Simulation summary

An O atom (neighbours In at 2.05 Å (which has 3 O), In at 2.08 Å (5 O), In at 2.12 Å (5 O); 2.66 Å from the defect) at an O vacancy holding one H (charge 0; as H on metal; the missing O was bonded to 3 In and 1 Ga; nearest metals Ga at 1.8 Å, In at 2.3 Å, In at 2.5 Å, In at 2.8 Å and In at 3.5 Å) in In-Ga-Zn oxide (amorphous, 10:1:1 metal atomic ratio) was studied in LAK on r²SCAN geometries (remark: a learned potential made the glass; it may ionize in a larger cell; this form is never the stable one in HSE06), where its net s spin on the atom (in its PAW sphere) equals 0.007 electrons and its net p spin on the atom (in its PAW sphere) equals 0.074 electrons.
The Mn_{In} defect in bixbyite indium oxide [Ia-3] (In site with O coordination number 6 and average bond distance 2.18 Å, supercell moment 3 μB for charge +1, 4 μB for charge 0, metastable atomic arrangement for charge 0) was studied in DD-r²SCAN + one-dimensional multiphonon theory with HSE06 coupling (remark: the host also self-traps holes; from an extrapolated curve; such values missed their lab check badly, and real capture can be far faster), where its direct multiphonon capture cross-section at 300 K (hole capture at charge 0) equals 1.8e-18 cm².
Within HSE06 on r²SCAN+rVV10 geometries, substitutional Si_Hf defect at the (010) 180° domain wall of Pca2_1 HfO2 (polar layers in register with the tetragonal pattern kept, -2% biaxial strain normal to the polar axis, 0 charge state, defect at non-polar parent-cell coordinates (0, 0, 0), one defect per 52 Å² wall area) (remark: not checked against measurements; the wall slides freely from some places; the wall is held partway through a step, so it depends on the defects' spacing) is found to have a binding energy to the wall (positive if they attract) of 0.742 eV.
Within DD-r²SCAN, the Mn_{Al} defect in rhombohedral lanthanum aluminate [R-3c] (net spin moment: 3 μB for charge +1, 4 μB for charge 0) (remark: the carrier changes its orbital on the way; from an extrapolated curve; such barriers missed their lab check, and real ones can be far lower) is found to have a classical capture barrier from the configuration-coordinate curves (electron capture at charge +1) of 0.62 eV.
Within PBEsol with a finer k-mesh on r²SCAN+rVV10 geometries, a shorted capacitor of polar (Pca21) Hf0.5Zr0.5O2 (111) between Pt(111) electrodes (6 cation planes thick, ordered alloy, fcc Pt strained to fit the film, abrupt single-domain model, polarization counted from cubic fluorite, with Si in place of all the outermost cations at its top interface, polarized away from the top interface) (remark: the same calculation in HSE06 missed its lab check; an electrode reconstructed; rough, as the potential in the film isn't linear; the film became distorted at an interface) is found to have an electron barrier (interface that the polarization points away from) of 3.18 eV, an electron barrier (interface that the polarization points toward) of 2.17 eV, a hole barrier (interface that the polarization points away from) of 0.67 eV and a hole barrier (interface that the polarization points toward) of 1.67 eV.
A Ga atom (neighbours O at 1.83, 1.84, 1.85 and 1.88 Å; nearest metal Ga at 2.96 Å; 2.44 Å from the defect) at interstitial H (charge +1; as a hydroxyl; nearest metals Ga at 2.4 Å, Ga at 2.4 Å, Ga at 2.8 Å, Zn at 2.9 Å and Ga at 3.0 Å) in non-crystalline Ga-Zn oxide of metal composition Ga:Zn = 5:1 was studied in DFT-r2SCAN (remark: such values missed their lab check; a learned potential made the glass), where its quadrupole coupling C_Q of ⁷¹Ga equals -15.4 MHz and its field-gradient asymmetry η equals 0.64.
Within RPBE on rescaled r²SCAN geometries, B at a vacancy trap on the Si sublattice of molybdenum disilicide (MoSi2) [I4/mmm] (remark: not checked against measurements) is found to have a log10 of the vacancies per host atom needed to trap half of the B (100 °C) of -36.7, a log10 of the vacancies per host atom needed to trap half of the B (400 °C) of -20.8 and a log10 of the vacancies per host atom needed to trap half of the B (800 °C) of -13.5.
Within PBEsol on HSE06 geometries, interstitial O next to interstitial O in HfO2 [Pca21] (charge -1, spin 1/2, about C1 symmetry, nucleus: Hf with 7 O at 2.05 to 2.24 Å, 2.05 Å from the atom with the most spin) (remark: this charge is never the stable one; the electron may be partly the host's own) is found to have a net spin on the atom (in its Voronoi cell) of -0.006 electrons.
The O_{N}-Zr_{Al} associate in wurtzite aluminum nitride [P63mc] (q = 0, S = 1, approx. Cs point group) was studied in DD-PBE0 on HSE06 geometries (remark: the ground state is unsure), where its net spin on all the Al atoms equals 0.44 electrons, its net spin on all the N atoms equals 0.38 electrons, its net spin on all the O atoms equals 0.12 electrons and its net spin on all the Zr atoms equals 1.05 electrons.
Within ωB97X-D3(BJ), the transition state of the gas-phase protolysis Ti(CH3CH(CH3)O)4 + HCOOH → Ti(CH3CH(CH3)O)3(HCOO) + CH3CH(CH3)OH (reaction path with 2S+1 = 1) is found to have a Ti-O distance (breaking bond) of 1.96 Å, a Ti-O Mayer bond order (breaking bond) of 0.57, a H-O distance (breaking bond) of 1.15 Å, a H-O Mayer bond order (breaking bond) of 0.63, a Ti-O distance (forming bond) of 2.27 Å and a Ti-O Mayer bond order (forming bond) of 0.29.
Within r²SCAN molecular dynamics, the recoil ejection of MoF from the surface of monolayer of MoS2 with S replaced by F at 2.9 per nm² (outward-normal kick to the whole MoF group incl. shared ligands, 3 Mo-S, 2 Mo-F and 1 F-Mo bonds to the surface, Mo 1.51 Å below the highest atom, 1.40 nm² cell, 0 K, one trajectory, 11.29 eV recoil) is found to have a gain in potential energy (at 13.73 fs) of 2.86 eV, a gain in potential energy (at 28.15 fs) of 3.92 eV, a gain in potential energy (at 46.95 fs) of 5.34 eV, a gain in potential energy (at 65.55 fs) of 5.87 eV, a gain in potential energy (at 88.39 fs) of 6.25 eV and a gain in potential energy (at 108.01 fs) of 6.64 eV.
Within DD-PBE0 on HSE06 geometries, the C_{O}-Ge_{Ga} associate in β-gallium oxide [C2/m] (charge 0, spin 1/2, on the Ga site with 4 O at a mean 1.84 Å and the O site with 3 Ga at a mean 1.87 Å, about C1 symmetry, nucleus: O with 1 Ge at 1.81 Å and 3 Ga at 2.03 to 2.22 Å, 2.96 Å from the atom with the most spin) is found to have an isotropic ¹⁷O hyperfine coupling a of -6.47 MHz, an axial ¹⁷O hyperfine coupling b (A∥ = a + 2b) of -1.94 MHz, a quadrupole coupling eQVzz/h of ¹⁷O of -4.48 MHz and a net spin on the atom (in its Voronoi cell) of 0.010 electrons.
K on Zn's site in ZnTe [F-43m] was studied in r²SCAN+rVV10, where its distance from the K atom to its nearest neighbour, Te (charge +1) equals 3.23 Å, its displacement of the K atom from the lattice site (charge +1) equals 1.41 Å, its distance from the K atom to its nearest neighbour, Te (charge 0) equals 2.99 Å and its displacement of the K atom from the lattice site (charge 0) equals 1.26 Å.
Within binary-encounter-Bethe (BEB) theory on G0W0 levels//ωB97X-D3(BJ), gaseous SbH2(NEt2) (name: (diethylamido)dihydridoantimony) (remark: not checked against measurements) is found to have a total electron-impact ionization cross section at 70 eV of 20.0 Å², a total electron-impact ionization cross section at 100 eV of 19.1 Å², a total electron-impact ionization cross section at 200 eV of 14.7 Å², a total electron-impact ionization cross section at 500 eV of 8.44 Å² and a total electron-impact ionization cross section at 1000 eV of 5.07 Å².
Within DD-PBE0 on HSE06 geometries, the Co_{i} defect in zinc-blende Si0.5Ge0.5 (an ordered alloy, charge +1, spin 1, about Td symmetry, nucleus: Ge with 4 Si at 2.40 to 2.44 Å and 1 Co at 2.81 Å, 2.81 Å from the atom with the most spin, mean of 6 alike) (remark: the isotropic part lacks core polarization) is found to have an isotropic ⁷³Ge hyperfine coupling a of -4.30 MHz and an axial ⁷³Ge hyperfine coupling b (A∥ = a + 2b) of 0.33 MHz.
the second intermediate in the aqueous oxidation of the Si-H bond of SiF3-H by peracetic acid with HF (3 further explicit waters, etchant at 1 mol/L, its parts already together, multistep oxidation; at this point: adduct) was studied in ωB97M-V/SMD//B3LYP-D4, where its Si-H Wiberg bond order (bond to the leaving group) equals 0.76, its intrinsic atomic orbital charge on the central Si equals 1.74 e, its intrinsic atomic orbital charge on the leaving H equals -0.30 e and its Si-O Wiberg bond order (new bond) equals 0.40.
Interstitial Co in ZrSiO4 [I41/amd] was studied in DFT-r2SCAN, where its distance from the Co atom to its nearest neighbour, O (charge +3) equals 1.88 Å, its distance from the Co atom to its nearest neighbour, O (charge +1) equals 1.97 Å, its distance from the Co atom to its nearest neighbour, O (charge 0) equals 1.91 Å, its distance from the Co atom to its nearest neighbour, O (charge -1) equals 1.90 Å and its distance from the Co atom to its nearest neighbour, O (charge -3) equals 1.92 Å.
Within r²SCAN+rVV10, an O atom (bonded to H and C; donating an H bond to O) of intact adsorbed acetic acid on bare anatase TiO2(101) (coverage 0.86 per nm²) is found to have a bond length O-H of 1.02 Å, a bond length O-C of 1.30 Å, a hydrogen-bond length from H to its acceptor (donated to O) of 1.56 Å and a height above the adsorbate-free surface's top heavy atom of 2.0 Å.
The reaction N-H* + Ga(NMe2)3 → N-Ga(NMe2)2* + HNMe2 (first ligand exchange) on β-Si3N4(0001) surface with 6.0 NH2/nm² and 6.0 NH/nm² (A_cell = 1.50 nm²) was studied in transition-state theory on HSE06-D3(BJ)//r²SCAN+rVV10 with a ωB97M-V cluster correction (remark: r2SCAN+rVV10 missed its lab check on barriers), where its log10 of the rate constant of crossing the barrier in s⁻¹ (from the adsorbed state, 100 °C) equals 3.8, its log10 of the rate constant of crossing the barrier in s⁻¹ (from the adsorbed state, 200 °C) equals 5.7, its log10 of the rate constant of crossing the barrier in s⁻¹ (from the adsorbed state, 300 °C) equals 7.0 and its log10 of the rate constant of crossing the barrier in s⁻¹ (from the adsorbed state, 400 °C) equals 7.8.
the OH⁻-induced splitting of the Si–N bond of the water-solvated silicon nitride cluster SiF3-NHSiF3 (3 additional explicit waters, etchant concentration 1 mol/L, associative mechanism, alternative to the lowest-energy path located) was studied in PBE0-D3(BJ)/SMD//B3LYP-D4 (remark: this method missed its lab check; ωB97M-V's Si-N barriers are far below those from measured etch rates), where its Gibbs energy barrier at 25 °C (largest rise from the reactants or any minimum reached first) equals 80.5 kJ/mol.
Ca on Ga's site next to In on Ga's site in wurtzite GaN [P63mc] (charge +1, spin 1, about Cs symmetry, nucleus: Ca with 5 N at 2.19 to 2.90 Å, part of the defect, 2.26 Å from the atom with the most spin) was studied in PBEsol on HSE06 geometries (remark: the isotropic part lacks core polarization), where its isotropic ⁴³Ca hyperfine coupling a equals 3.74 MHz and its axial ⁴³Ca hyperfine coupling b (A∥ = a + 2b) equals 1.94 MHz.
Within DD-r²SCAN, interstitial C in monoclinic ZrO2 [P21/c] (net spin 0 μB at charge +4 and 1 μB at charge +3, in a metastable form at charge +4) (remark: one charge is never the lowest (negative U); the host also self-traps holes; such values missed their lab check) is found to have a vertical emission energy if radiative (hole capture at charge +3) of 0.80 eV and a vertical photoionization energy (hole release from charge +4) of 5.01 eV.
A surface Co atom (bonded to 9 Co, and to N and C of the adsorbate; 0.2 Å above the adsorbate-free surface's top heavy atom) beside the adsorbed product of the step NMe2* → MeN=CH2* + H* (earlier: NMe2 is adsorbed alone) on adsorbate-free Co (0001) facet (1.19 nm⁻² coverage) was studied in PBEsol ΔSCF on r²SCAN+rVV10 geometries (remark: its lab check passed, but had no case like this; the product may have lower forms; about the mean of a spin-split line), where its core-level Co 2p3/2 binding-energy shift (relative to the substrate's own line) equals 0.04 eV.
Cl loss from AlCl3* to give AlCl2* and Cl* on the Al-terminated (110) facet of Al3Ti already carrying 8.6 Br adatoms per nm² (slab cell with a surface area of 1.4 nm²) was studied in harmonic transition-state theory on r²SCAN+rVV10//rev-vdW-DF2 (remark: the same calculation in rev-vdW-DF2 missed its lab check on clean surfaces' barriers; the surface itself rearranges; the layer has a lower arrangement that the search missed; the layer rearranges into a higher form than its reference, and a lower one may exist; may include a further rebuilding of the surface; only an estimate, as no saddle converged; may be too fast, as any rise to the separated fragments isn't counted), where its log10 of the forward rate constant in s⁻¹ (200 °C) equals -1.7, its log10 of the forward rate constant in s⁻¹ (300 °C) equals 0.6 and its log10 of the forward rate constant in s⁻¹ (400 °C) equals 2.3.
Within PBE0-D3(BJ) on r²SCAN+rVV10 geometries, the reaction Ge-S + HBr → Ge-Br + H-S of one molecule with one Ge-S bond in amorphous-phase GeS2 (one site chosen for a low-lying TS, d(Ge–S) = 2.21 Å, ∠Ge–S–Ge = 99°, 4 S on the attacked Ge, 2 Ge on the leaving S) (remark: the same calculation in r2SCAN+rVV10 missed its lab check on reaction energies; a learned potential made the glass; the attacked bond doesn't fully break) is found to have a reaction energy (from the free gas and the empty glass, negative if favourable) of -0.18 eV.
Within PW6B95-D3(BJ)//ωB97X-D3(BJ), the gas-phase complex formed between NbI5 and (CH3)2NNH2 before protolysis releases HI and leaves Nb(CH3N(CH3)NH)I4 (in the singlet electronic state) (remark: not checked against measurements) is found to have an enthalpy at 298 K relative to the separated reactants of -90.1 kJ/mol.
An ordered monolayer of the amine C8H19N (R-NH2 → RNH2*, R = octyl) on bare Ta(110) (5.21 molecules per nm², 2 per cell) was studied in optB88-vdW on rev-vdW-DF2 geometries (remark: not checked against measurements), where its reaction energy per molecule (from the uncoated surface and the gas, negative if favourable) equals -1.77 eV.
Within r²SCAN-D4//ωB97X-D3(BJ), the gas-phase ion-pair formation e⁻ + YCl3(PMe3) → YCl3⁻ + PMe3⁺ + e⁻ (remark: not checked against measurements) is found to have a thermochemical threshold energy at 0 K of 7.42 eV.
An In atom (with a share of the trapped electrons; neighbours O at 2.14, 2.15 and 2.17 Å; nearest metal Ga at 2.69 Å; 1.69 Å from the defect) at an O vacancy (charge 0; the missing O was bonded to 1 In and 2 Ga; nearest metals Ga at 1.6 Å, In at 1.7 Å, Ga at 2.8 Å, Ga at 3.2 Å and Ga at 3.6 Å) in amorphous In-Ga-Zn oxide (In:Ga:Zn = 2:3:1) was studied in DFT-r2SCAN (remark: such values missed their lab check, which had only other elements; a learned potential made the glass; includes a lasting rearrangement of the glass), where its quadrupole coupling C_Q of ¹¹⁵In equals -333 MHz and its field-gradient asymmetry η equals 0.23.
A freestanding (111) thin film (t = 3.12 nm) of purple plague (AuAl2) [Fm-3m] (27 atomic layers, Al termination top and bottom, bulk-truncated d12(Al–Au) = 0.87 Å) was studied in PBEsol on rescaled r²SCAN geometries (remark: this method missed its lab check on elements' work functions), where its work function equals 4.42 eV.
Within BEEF-vdW + harmonic transition-state theory on rescaled rev-vdW-DF2 geometries and vibrations, inward transport of atomic chlorine at the silicon-terminated (112) facet of WSi2 in its tetragonal form (Cl at 1.2 atoms/nm², initial state the most stable surface site, final state the most stable site 2.15–4.3 Å beneath the surface) (remark: not checked against measurements; rough, as the saddle is mainly a motion of other atoms; the saddle leads to a state with a displaced host atom) is found to have a log10 of the rate constant in s⁻¹ (200 °C) of -97.4, a log10 of the rate constant in s⁻¹ (300 °C) of -78.3 and a log10 of the rate constant in s⁻¹ (400 °C) of -64.9.
Within DD-r²SCAN, the Al_{Ge}-V_{Ge} associate in diamond-cubic germanium (most favourable atomic arrangement for each defect charge) is found to have a lowest principal value of the elastic dipole (positive if it expands the crystal) (charge -2, Fermi level at the valence band top) of -24.8 eV, a middle principal value of the elastic dipole (positive if it expands the crystal) (charge -2, Fermi level at the valence band top) of -8.6 eV and a highest principal value of the elastic dipole (positive if it expands the crystal) (charge -2, Fermi level at the valence band top) of -3.2 eV.